Q: What does r²SCAN+U+rVV10 give for K4Mn3Cl10 [I4/mmm, No. 139]?
A: The antiferromagnetic ordering temperature is 83 K, the TMF is 151 K, the Curie–Weiss θ is -179 K, the bandwidth of the spin-wave dispersion is 17 meV and the maximum magnon velocity v_max is 7.2 km/s.